Calculated properties

InGaZnO4 (amorphous), O atom (bonded to 3 In and 1 Zn; 2.75 Å from the defect) at an O vacancy (charge 0; the missing O was bonded to 2 In and 2 Zn; nearest metals In at 1.7 Å, Zn at 1.8 Å, In at 2.4 Å, Ga at 3.0 Å and Zn at 3.5 Å) by r2SCAN meta-GGA (remark: not checked against measurements; a learned potential made the glass; includes a lasting rearrangement of the glass; with the core hole its sign may differ) => initial-state chemical shift of the O 1s binding energy from its mean in the defect-free film -0.30 eV, O 1s binding energy shift in the initial-state approximation, relative to the same atom without the defect -0.13 eV
intermediate in the aqueous cleavage of the Si-O bond of Si(OH)2F-OSiH3 (a cluster model of SiO2) by acid hydrolysis with H3O⁺, 1 further explicit water, etchant at 1 mol/L, associative path; at this point: adduct by B3LYP-D4/C-PCM => r(Si–O_leaving) 1.804 Å